{"compound": "the reaction C2* → 2 C* on Mo(111)", "method": "rev-vdW-DF2", "breaking C–C bond length in the transition state [Å]": 3.21, "ν‡ (magnitude of the imaginary frequency, fixed slab) [cm⁻¹]": 115, "net Bader charge on the adsorbate in the activated complex [e]": -2.08, "ZPVE correction to the forward barrier height [eV]": -0.03}
{"compound": "gas-phase reaction Hf(NMe2)4(thf) → Hf(NMe2)4 + THF", "system": "thf: tetrahydrofuran", "method": "PBE0-D3(BJ)", "remark": "not checked against measurements", "DH_298 (bond dissociation enthalpy) [kJ/mol]": 44.7, "entropy of reaction at 298 K and 1 bar [J/(mol K)]": 194}
{"compound": "Si", "system": "substitutional Au atom complexed with a H interstitial defect, charge 0, Cs symmetry, local vibrational mode: the highest of 2, mainly a stretch of Au-H", "method": "HSE06 at r2SCAN's lattice", "remark": "the ground state's spin is unsure", "harmonic wavenumber for a supercell of 64 lattice sites with single-k-point sampling [cm⁻¹]": 1564}
{"compound": "RbCu4Se3", "space_group": "P4/mmm", "system": "r2SCAN-relaxed structure", "method": "PBEsol + Boltzmann transport with a constant relaxation time", "remark": "the same calculation in r2SCAN missed its lab check on Hall coefficients for a constant mean free path; so anisotropic that a polycrystal's value can lie far from the mean", "ordinary Hall effect (OHE) coefficient in a weak a-axis magnetic field at 295 K (negative for electrons) [×10⁻¹⁰ m³/C]": 13.6, "normal Hall coefficient at 295 K in a weak magnetic field parallel to c (negative for n-type conduction) [×10⁻¹⁰ m³/C]": 2.65, "direction-averaged ordinary low-field Hall coefficient RH at 295 K (negative for electrons) [×10⁻¹⁰ m³/C]": 9.95}
{"compound": "gas-phase DEA reaction CF3NO + e⁻ → CF3N⁻ + O", "system": "parent molecule: trifluoronitrosomethane", "method": "r2SCAN-D4//ωB97X-D3(BJ)", "remark": "not checked against measurements", "thermodynamic energy threshold E_thr at 0 K [eV]": 2.45}
{"compound": "Al-terminated C2/m CuAl(001) roughened by a half-monolayer strip of its own atoms between two straight steps", "system": "cut with its top layer 0.22 Å above the next (Al) layer, termination variant 1, steps about 12.0 Å apart, 97 Å² surface cell, cell with β = 125°", "method": "PBEsol + Boltzmann transport", "remark": "the same calculation in r2SCAN missed its lab check on pure metals; the bare face reconstructs in a wider cell", "fraction of drift momentum lost in surface scattering, 1 - p (0 if specular)": 0.723, "Δρ·d per surface, thick-film limit, averaged over current directions [μΩ cm nm]": 16.76, "thickness times the resistivity added by one surface of a thick film, for [010] current running along the steps [μΩ cm nm]": 7.56, "surface-induced resistivity increment times thickness, Δρs·d, per surface (thick film, transport along [100], perpendicular to the steps) [μΩ cm nm]": 25.83}
{"compound": "Sm-doped antipolar orthorhombic Pbca ZrO2 with 6.25% Sm on the cation sites and 1.56% charge-compensating O vacancies on the O sites", "system": "zero external stress, random alloy modelled by one Zr30Sm2O63 SQS", "method": "r2SCAN+rVV10", "effective coordination number (ECN) of Sm": 6.5, "average bond distance of Sm to its bonded neighbors [Å]": 2.319, "effective coordination number (ECN) of Zr": 6.7, "average bond distance of Zr to its bonded neighbors [Å]": 2.148, "effective coordination number (ECN) of O": 3.4, "average bond distance of O to its bonded neighbors [Å]": 2.151}
{"compound": "4-atom rhodium cluster on the bare (110) surface of rutile TiO2", "system": "most stable of the structures adsorbed flat", "method": "r2SCAN+rVV10", "remark": "depends on the slab's thickness", "r_min(Rh-Rh) within the cluster [Å]": 2.35, "distance to the nearest surface O atom [Å]": 2.15, "net atomic charge summed over the cluster, Bader method [e]": 0.77, "μ_spin(cluster), Hirshfeld [μB]": 4.0, "cluster/support interaction energy with the isolated cluster kept at its adsorbed geometry (positive for attraction) [eV]": 5.77}
{"compound": "Ru(0001), with a quarter layer of O in hcp hollows (2×2)", "system": "surface Ru atom (bonded to 9 Ru, and to Cl of the adsorbate; 1.2 Å below the adsorbate-free surface's top heavy atom; one of 3 alike) beside reacted SiCl4 (split into Cl2Si (on O and Ru) and 2 × Cl (on Ru)), coverage 0.99 per nm²", "method": "RPBE ΔSCF on r2SCAN+rVV10 geometries", "remark": "its lab check passed, but had no case like this; other products may be lower", "Ru 3d5/2 BE (vs. EF, one-point calibration to experiment) [eV]": 279.71, "ΔEB(Ru 3d5/2) relative to the substrate line [eV]": -0.29}
{"compound": "SiO2/Si0.75Ge0.25(001) system with the in-plane lattice parameter fixed to that of Si", "system": "Si atom (bonded to 1 O at 1.66 Å and 3 Si at 2.36 to 2.42 Å; 4.9 Å from the defect's centre; 0.7 Å into the Si0.75Ge0.25 from the interface) at interstitial H (charge +1; 1.0 Å into the amorphous SiO2 from the interface) in a stack", "method": "PBEsol ΔSCF on HSE06 geometries", "remark": "atoms' shifts narrowly missed their lab check; one small model of the interface; the alloy is an ordered stand-in; the frozen core made Si's shifts 12% too large in test molecules", "Si 2p core-level shift (CLS) referenced to the same atom in the defect-free cell [eV]": 0.26, "initial-state contribution to the Si 2p core-level shift relative to the same atom without the defect [eV]": 0.29, "Si 2p ΔBE, final-state part (with defect minus without, same atom) [eV]": -0.03}
{"compound": "OH-terminated α-cristobalite SiO2(101) (4.9 single silanols/nm²)", "system": "etch step (*O)2SiF2 + H(g) → (*O)SiHF2 + *O• (H• breaking the Si-O back bond, from the Si side; once the site has reacted with 1 HF), 1.63 nm² slab cell", "method": "r2SCAN+rVV10", "remark": "this method missed its lab check on barriers; semilocal DFT tends to lower or remove radicals' barriers", "Ea from the adsorbed state [eV]": 2.22, "energy of the transition state relative to the isolated reactants [eV]": 2.14, "activation barrier in the reverse direction [eV]": 0.41, "overall barrier (largest rise from any state to a later one) [eV]": 2.22}
{"compound": "SiH4 adsorbed on Ir(111)-(2×2)-O with 0.25 ML O in fcc hollows", "system": "molecular adsorption, coverage 0.98 nm⁻²", "method": "vdW-DF2", "remark": "not checked against measurements; at best metastable, as a reacted form is lower in r2SCAN+rVV10", "ΔE_ads (negative means binding) [eV]": -0.42}